Computed values

With DFT (PBEsol), we obtain for randomly distributed substitutional Zn on Ru sites in ruthenium aluminide (Pm-3m) (c = 2.8/100 per lattice site, or 6% relative to Ru sites only) a shortest distance from Zn to the nearest Zn of 3.20 Å, a shortest distance from Zn to the nearest Ru of 2.75 Å, a shortest distance from Zn to the nearest Al of 2.58 Å, a shortest distance from Ru to the nearest Ru of 2.91 Å, a shortest distance from Ru to the nearest Al of 2.48 Å and a shortest distance from Al to the nearest Al of 2.77 Å.

Calculations on randomly distributed substitutional Zn on Al sites in copper dialuminide (I4/mcm) (c = 24.8/100 per lattice site, or 37% relative to Al sites only) with DFT (PBEsol) yield a shortest distance from Zn to the nearest Zn of 2.62 Å, a shortest distance from Zn to the nearest Cu of 2.52 Å, a shortest distance from Zn to the nearest Al of 2.63 Å, a shortest distance from Cu to the nearest Cu of 2.33 Å, a shortest distance from Cu to the nearest Al of 2.50 Å and a shortest distance from Al to the nearest Al of 2.68 Å.